Simulation summary

Compound	Symmetry	System	Functional	Conduction band minimum below the vacuum level [eV]
Ga$_5$P$_2$As$_2$Sb	C2	(100)-oriented surface, film thickness 8.9 Å	PBEsol+D3(BJ)	3.82